{"formula": "Rb2Nb2P2S11", "sg": "P21/m", "xc": "r²SCAN+rVV10", "effective electron mass in the b direction [m0]": 2.1, "m_e* at 7° from a [m0]": 2.7, "conduction-band effective mass at 7° from the normal to the (001) plane [m0]": 14}
{"formula": "monoclinic HgMn5Br12 (mercury manganese bromide)", "sg": "C2/m, no. 12", "xc": "r²SCAN+U+rVV10", "electron m* (∥ a) [m0]": 1.6, "effective electron mass in the b direction [m0]": 1.6, "effective electron mass along c* [m0]": 26}
{"formula": "triclinic C20H6F12O12S4", "sg": "P-1, no. 2", "xc": "r²SCAN+rVV10", "m_e* at 9° from a [m0]": 7.4, "m_e* at 16° from the (010) plane normal [m0]": 16}
{"formula": "Ge2VF8", "sg": "P-1", "xc": "r²SCAN+U+rVV10", "m_e* at 4° from a [m0]": 37}
{"formula": "Nd3Ti4O12", "sg": "Pnma", "xc": "r²SCAN+U", "effective electron mass in the b direction [m0]": 1.2, "electron effective mass along c [m0]": 3.0, "electron m* (∥ a) [m0]": 5.4}
{"formula": "orthorhombic GeAsSe", "sg": "Pnna, no. 52", "xc": "r²SCAN+rVV10", "effective electron mass in the b direction [m0]": 0.48, "electron effective mass along c [m0]": 0.49, "electron m* (∥ a) [m0]": 0.52}
{"formula": "monoclinic KNaLaCl5 (potassium sodium lanthanum chloride)", "sg": "C2/c, no. 15", "xc": "r²SCAN+rVV10", "electron effective mass along c [m0]": 35}
{"formula": "trigonal BaPtAs2O8", "sg": "P-3, no. 147", "xc": "r2SCAN", "electron effective mass in the ab plane [m0]": 3.4, "electron effective mass along c [m0]": 3.6}
{"formula": "triclinic C7H7LaN2O8", "sg": "P-1, no. 2", "xc": "r²SCAN+rVV10", "m_e* at 3° from a [m0]": 2.8, "conduction-band effective mass at 14° from the normal to the (001) plane [m0]": 12, "effective electron mass along a direction 17° from [010] [m0]": 43}
{"formula": "C10H12Cl2N2Si", "sg": "C2/c", "xc": "r²SCAN+rVV10", "effective electron mass at 4° to the [101] direction [m0]": 4.9, "effective electron mass in the b direction [m0]": 37, "effective electron mass at 9° to the [10−1] direction [m0]": 46}
{"formula": "monoclinic K2Tl3Br5 (potassium thallium bromide)", "sg": "C2/m, no. 12", "xc": "r²SCAN+rVV10", "effective electron mass in the b direction [m0]": 0.54, "electron effective mass along c [m0]": 1.1, "m_e* (⊥ bc) [m0]": 9.1}
{"formula": "monoclinic SrAgBiS3 (strontium silver bismuth sulfide)", "sg": "P21/m, no. 11", "xc": "r²SCAN+rVV10", "effective electron mass in the b direction [m0]": 0.18, "m_e* at 3° from a [m0]": 0.52, "conduction-band effective mass at 3° from the normal to the (001) plane [m0]": 8.4}
{"formula": "tetragonal ReAlSi (rhenium aluminum silicide)", "sg": "P4/nmm, no. 129", "xc": "r2SCAN", "electron effective mass in the ab plane [m0]": 0.78, "electron effective mass along c [m0]": 0.33}
{"formula": "monoclinic Na3SmDy2S6 (sodium samarium dysprosium sulfide)", "sg": "C2/m, no. 12", "xc": "r2SCAN", "electron m* (∥ a) [m0]": 0.49, "effective electron mass in the b direction [m0]": 0.49, "effective electron mass along c* [m0]": 0.71}
{"formula": "orthorhombic NaY2AgS4 (sodium yttrium silver sulfide)", "sg": "Imma, no. 74", "xc": "r2SCAN", "effective electron mass in the b direction [m0]": 0.61, "electron m* (∥ a) [m0]": 0.64, "electron effective mass along c [m0]": 0.75}
{"formula": "tetragonal nickel(II) dicyanamide", "sg": "P42/mnm, no. 136", "xc": "r2SCAN", "electron effective mass in the ab plane [m0]": 2.7, "electron effective mass along c [m0]": 2.8}
{"formula": "monoclinic AgCrHfS4 (silver chromium hafnium sulfide)", "sg": "P2/m, no. 10", "xc": "r2SCAN", "effective electron mass in the b direction [m0]": 0.27, "electron effective mass along [10−1] [m0]": 2.0, "m_e* at 21° from a [m0]": 3.9}
{"formula": "tetragonal CaRbBr2F", "sg": "P4/mmm, no. 123", "xc": "r²SCAN+rVV10", "electron effective mass in the ab plane [m0]": 0.36, "electron effective mass along c [m0]": 0.42}
{"formula": "monoclinic rubidium 2-thiobarbiturate", "sg": "C2/m, no. 12", "xc": "r2SCAN", "m_e* (10° from [001]) [m0]": 1.2, "electron effective mass at 10° from the normal to the bc plane [m0]": 6.6, "effective electron mass in the b direction [m0]": 28}
{"formula": "orthorhombic La2NpN4 (lanthanum neptunium nitride)", "sg": "Pbam, no. 55", "xc": "r2SCAN", "electron effective mass along c [m0]": 0.84, "electron m* (∥ a) [m0]": 1.0, "effective electron mass in the b direction [m0]": 8.5}
{"formula": "MnH10As4O16", "sg": "P-1", "xc": "r²SCAN+U+rVV10", "effective electron mass at 26° to the [111] direction [m0]": 0.48, "effective electron mass at 20° to the [1−10] direction [m0]": 0.52, "effective electron mass at 9° to the [10−1] direction [m0]": 0.54}
{"formula": "monoclinic MoCaSiO5", "sg": "C2/c, no. 15", "xc": "r²SCAN+U", "m_e* (2° from [001]) [m0]": 0.75, "electron effective mass at 2° from the normal to the bc plane [m0]": 5.6}
{"formula": "monoclinic magnesium closo-dodecaborate", "sg": "Cc, no. 9", "xc": "r²SCAN+rVV10", "effective electron mass in the b direction [m0]": 1.0, "electron m* (∥ a) [m0]": 2.8, "effective electron mass along c* [m0]": 6.0}
{"formula": "monoclinic Sr2CoTaO6 (strontium cobalt tantalum oxide)", "sg": "C2/m, no. 12", "xc": "r²SCAN+U", "m_e* (⊥ bc) [m0]": 0.70, "electron effective mass along c [m0]": 0.71, "effective electron mass in the b direction [m0]": 0.71}